Simulation summary

* reaction [Ga(H$_2$O)$_6$]³⁺ + C$_5$H$_5$N ⇌ [Ga(C$_5$H$_5$N)(H$_2$O)$_5$]³⁺ + H$_2$O in aqueous solution, ligand, in any protonation state: pyridine: ωB97M-V/SMD//B3LYP-D4 with 12 explicit outer waters (remark: this method missed its lab check; the method's mean absolute error on like measurements is 1.8 log units) log₁₀ K$_{bind}$ (25 °C) 4.0, standard reaction Gibbs energy at 25 °C -22.6 kJ mol⁻¹
* complexation equilibrium [Ni(H$_2$O)$_6$]²⁺ + CN⁻ ⇌ [Ni(CN)(H$_2$O)$_5$]⁺ + H$_2$O in water, ligand, in any protonation state: cyanide: LC-ωPBE-D3(BJ)/SMD//B3LYP-D4 with no outer waters (remark: the same calculation in ωB97M-V/SMD missed its lab check; the method's mean absolute error on like measurements is 8.8 log units) log₁₀ K$_{bind}$ (25 °C) 14.1
* aqueous equilibrium [In(SO4)(H2O)5]⁺ + SO4²⁻ ⇌ [In(SO4)2(H2O)4]⁻ + H2O, ligand, in any protonation state: sulfate: LC-ωPBE-D3(BJ)/SMD//B3LYP-D4 with no outer waters (remark: the same calculation in ωB97M-V/SMD missed its lab check; the method's mean absolute error on like measurements is 8.8 log units) log₁₀ K$_{bind}$ (25 °C) 12.8
* the aqueous equilibrium [Pb(H2O)6]²⁺ + C3H4N2 ⇌ [Pb(C3H4N2)(H2O)3]²⁺ + 3 H2O, ligand, in any protonation state: imidazole: LC-ωPBE-D3(BJ)/SMD//B3LYP-D4 with no outer waters (remark: the same calculation in ωB97M-V/SMD missed its lab check; the method's mean absolute error on like measurements is 8.8 log units) log₁₀ K$_{bind}$ (25 °C) 5.5
* displacement of one H$_2$O from aqueous [Fe(H$_2$O)$_6$]³⁺ by F⁻ to form [FeF(H$_2$O)$_5$]²⁺: r2SCAN-D4/SMD//B3LYP-D4 with no outer waters (remark: the same calculation in ωB97M-V/SMD missed its lab check; the method's mean absolute error on like measurements is 8.8 log units) log₁₀ K$_{bind}$ (25 °C) 27.1
* complexation equilibrium [Ni(H$_2$O)$_6$]²⁺ + C$_7$H$_5$O$_2$⁻ ⇌ [Ni(C$_7$H$_5$O$_2$)(H$_2$O)$_5$]⁺ + H$_2$O in water, ligand, in any protonation state: benzoate: LC-ωPBE-D3(BJ)/SMD//B3LYP-D4 with no outer waters (remark: the same calculation in ωB97M-V/SMD missed its lab check; the method's mean absolute error on like measurements is 8.8 log units) log₁₀ K$_{bind}$ (25 °C) 8.1
* aqueous binding of C$_2$H$_6$O$_7$P$_2$²⁻ to [Cd(H$_2$O)$_7$]²⁺ yielding [Cd(C$_2$H$_6$O$_7$P$_2$)(H$_2$O)$_4$] + 3 H$_2$O, ligand, in any protonation state: 1-hydroxyethane-1,1-diphosphonate: PBE0-D3(BJ)/SMD//B3LYP-D4 with 12 explicit outer waters (remark: the same calculation in ωB97M-V/SMD missed its lab check; the method's mean absolute error on like measurements is 2.2 log units) log₁₀ K$_{bind}$ (25 °C) 11.6
* formation of [SnF$_3$(H$_2$O)$_3$]⁺ from [SnF$_2$(H$_2$O)$_4$]²⁺ and F⁻ in water with loss of H$_2$O: ωB97M-V/SMD//B3LYP-D4 with 12 explicit outer waters plus a DLPNO-CCSD(T) correction found without them (remark: the same calculation in ωB97M-V/SMD missed its lab check; the method's mean absolute error on like measurements is 2.3 log units) log₁₀ K$_{bind}$ (25 °C) 6.7
* aqueous-phase reaction [Hg(NH$_3$)$_3$(H$_2$O)$_2$]²⁺ + NH$_3$ → [Hg(NH$_3$)$_4$]²⁺ + 2 H$_2$O: ωB97M-V/SMD//B3LYP-D4 with no outer waters (remark: this method missed its lab check; the method's mean absolute error on like measurements is 8.1 log units) log₁₀ K$_{bind}$ (25 °C) 4.8, standard reaction Gibbs energy at 25 °C -27.1 kJ mol⁻¹
* reaction [Cu(H$_2$O)$_6$]²⁺ + C$_2$H$_3$O$_3$⁻ ⇌ [Cu(C$_2$H$_3$O$_3$)(H$_2$O)$_4$]⁺ + 2 H$_2$O in aqueous solution, ligand, in any protonation state: glycolate: ωB97M-V/SMD//B3LYP-D4 with 12 explicit outer waters (remark: this method missed its lab check; the method's mean absolute error on like measurements is 1.8 log units) log₁₀ K$_{bind}$ (25 °C) 7.7, standard reaction Gibbs energy at 25 °C -43.9 kJ mol⁻¹
* the aqueous equilibrium [Zn(NO3)(H2O)5]⁺ + NO3⁻ ⇌ [Zn(NO3)2(H2O)4] + H2O, ligand, in any protonation state: nitrate: LC-ωPBE-D3(BJ)/SMD//B3LYP-D4 with no outer waters (remark: the same calculation in ωB97M-V/SMD missed its lab check; the method's mean absolute error on like measurements is 8.8 log units) log₁₀ K$_{bind}$ (25 °C) 0.6
* reaction of the [Ag(H$_2$O)$_5$]⁺ cation with the C$_3$H$_2$O$_4$²⁻ dianion in water to produce [Ag(C$_3$H$_2$O$_4$)(H$_2$O)$_2$]⁻ plus 3 H$_2$O, ligand, in any protonation state: malonate: ωB97M-V/C-PCM//B3LYP-D4 with no outer waters (remark: the same calculation in ωB97M-V/SMD missed its lab check; a structure keeps a stray imaginary mode) log₁₀ K$_{bind}$ (25 °C) 9.3
* aqueous binding of C$_5$H$_7$NO$_4$²⁻ to [Cu(H$_2$O)$_6$]²⁺ yielding [Cu(C$_5$H$_7$NO$_4$)(H$_2$O)$_3$] + 3 H$_2$O, ligand, in any protonation state: L-glutamate: r2SCAN-D4/SMD//B3LYP-D4 with 12 explicit outer waters (remark: the same calculation in ωB97M-V/SMD missed its lab check; the method's mean absolute error on like measurements is 1.9 log units) log₁₀ K$_{bind}$ (25 °C) 11.9
* complex formation equilibrium [Ru(H$_2$O)$_6$]³⁺ + C$_3$H$_5$NO$_2$S²⁻ ⇄ [Ru(C$_3$H$_5$NO$_2$S)(H$_2$O)$_3$]⁺ + 3 H$_2$O in aqueous medium, ligand, in any protonation state: L-cysteinate: ωB97M-V/C-PCM//B3LYP-D4 with no outer waters (remark: the same calculation in ωB97M-V/SMD missed its lab check) log₁₀ K$_{bind}$ (25 °C) 72.5
* aqueous binding of C$_2$O$_4$²⁻ to [Cu(H$_2$O)$_6$]²⁺ yielding [Cu(C$_2$O$_4$)(H$_2$O)$_4$] + 2 H$_2$O, ligand, in any protonation state: oxalate: ωB97M-V/SMD//B3LYP-D4 with 12 explicit outer waters (remark: this method missed its lab check; the method's mean absolute error on like measurements is 1.8 log units) log₁₀ K$_{bind}$ (25 °C) 10.4, standard reaction Gibbs energy at 25 °C -59.1 kJ mol⁻¹
* ligand substitution [Cu(H$_2$O)$_4$]⁺ + NCS⁻ → [Cu(NCS)(H$_2$O)$_3$] + H$_2$O in aqueous solution, ligand, in any protonation state: thiocyanate: ωB97M-V/SMD//B3LYP-D4 with 12 explicit outer waters (remark: this method missed its lab check; the method's mean absolute error on like measurements is 1.8 log units) log₁₀ K$_{bind}$ (25 °C) 5.2, standard reaction Gibbs energy at 25 °C -29.6 kJ mol⁻¹